Compound	Symmetry	System	Functional	Remark	Result
Co-Pd compound Co3Pd2	-	(001)-cut slab, ~8 Å thick ({210} of the parent cubic lattice), outermost Pd replaced by Ni	LDA (VWN)	-	electronic DOS in a window of about ±0.2 eV centered on the Fermi energy 1.403 states/eV per atom; near-EF spin polarization -77.00 %; maximum local spin moment 1.847 μ_B
Na2Au3	Immm	(100) surface, 9.5 Å film	DFT-LDA	-	electronic DOS in a window of about ±0.2 eV centered on the Fermi energy 0.193 states/eV per atom
Co-Cu compound CoCu2	Fm-3m, No. 225	(110) surface, film thickness 5.9 Å	GGA-PBE	-	electronic DOS in a window of about ±0.2 eV centered on the Fermi energy 1.148 states/eV per atom; near-EF spin polarization -58.63 %; maximum local spin moment 1.742 μ_B
LuScPCl	R3m	-	GGA-PBEsol	-	electronic DOS in a window of about ±0.2 eV centered on the Fermi energy 0.404 states/eV per atom; ⟨vF⟩ 4.451 10⁵ m/s
Co-Fe compound CoFe	P2/c, No. 13	(001) surface, film thickness 8.0 Å	GGA-PBEsol	-	electronic DOS in a window of about ±0.2 eV centered on the Fermi energy 0.979 states/eV per atom; near-EF spin polarization -59.18 %; maximum local spin moment 2.764 μ_B
hexagonal close-packed yttrium	-	-	DFT-LDA	-	electronic DOS in a window of about ±0.2 eV centered on the Fermi energy 1.895 states/eV per atom
zirconium nitride	-	(10-10)-cut slab, ~8 Å thick, outermost N replaced by C	GGA-PBEsol	-	electronic DOS in a window of about ±0.2 eV centered on the Fermi energy 0.345 states/eV per atom
AsBaFe2P	I4mm, No. 107	(100) surface, film thickness 7.7 Å	r²SCAN	doubtful	electronic DOS in a window of about ±0.2 eV centered on the Fermi energy 1.302 states/eV per atom
Sc-Al compound Sc2Al	P63/mmc, No. 194	(10-10) surface, film thickness 8.4 Å	GGA-PBEsol	-	electronic DOS in a window of about ±0.2 eV centered on the Fermi energy 1.013 states/eV per atom
AgSe (silver selenide)	F-43m, No. 216	-	r²SCAN+D3(BJ)	-	electronic DOS in a window of about ±0.2 eV centered on the Fermi energy 0.866 states/eV per atom; ⟨vF⟩ 5.188 10⁵ m/s
PtPd3Ni2Si3	Amm2	-	DFT-LDA	-	electronic DOS in a window of about ±0.2 eV centered on the Fermi energy 0.217 states/eV per atom
WMo2C3 (tungsten molybdenum carbide)	P-6m2, No. 187	(11-20) surface, film thickness 8.6 Å	GGA-PBEsol	-	electronic DOS in a window of about ±0.2 eV centered on the Fermi energy 0.413 states/eV per atom
GeSiW	Cm, No. 8	-	GGA-PBEsol	-	electronic DOS in a window of about ±0.2 eV centered on the Fermi energy 0.159 states/eV per atom
tetragonal diiron arsenide	P4/nmm, No. 129	(100) surface, film thickness 5.5 Å	r²SCAN+rVV10	-	electronic DOS in a window of about ±0.2 eV centered on the Fermi energy 0.489 states/eV per atom; near-EF spin polarization -31.31 %; maximum local spin moment 2.859 μ_B
Ni-Cd-Sn compound NiCdSn2	P-3m1, No. 164	(10-10) surface, film thickness 14.6 Å	GGA-PBEsol	-	electronic DOS in a window of about ±0.2 eV centered on the Fermi energy 0.467 states/eV per atom
molybdenum diphosphide	Cmc21, No. 36	(010) surface, film thickness 11.2 Å	WC	-	electronic DOS in a window of about ±0.2 eV centered on the Fermi energy 0.256 states/eV per atom